Calculated properties

CsCaP (P4/nmm) by PBE0 → computed smallest valence-to-conduction band gap at the same k-point 3.523 eV